Calculated properties

r²SCAN gives Zr-site Sc (Sc(Zr)) in tetragonal PdTiZr in P4/nmm (1 of 8 replaced) an a-axis lattice constant of 3.188 Å, a unit-cell edge length c of 10.61 Å, a doped-site bond distance d_avg, averaged over the 13 nearest neighbours of 3.092 Å and a volumetric strain based on volume per atom of -0.165 %.
HSE predicts that Ag substituting for Cu in CuAu-ordered CuInS2 in P-4m2 (25% Ag) has an a-axis lattice constant of 3.983 Å and a doped-site bond distance d_avg, averaged over the 4 nearest neighbours of 2.507 Å.
r²SCAN predicts that tetragonal Cd4FeOSe4 in I-4 has an a-axis lattice constant of 9.179 Å, a unit-cell edge length c of 5.861 Å, a density of 5.632 g/cm^3, a mean NN distance of 2.328 Å and an average distance from Se to its 4 nearest neighbors of 2.609 Å.
GGA-PBEsol predicts that B-site Si (Si(B)) in trigonal BIn2NP2 in P3m1 (1 of 4 replaced) has an a-axis lattice constant of 3.668 Å, a unit-cell edge length c of 9.187 Å, a mean dopant–nearest-neighbour distance of 1.759 Å and a volumetric strain based on volume per atom of 3.778 %.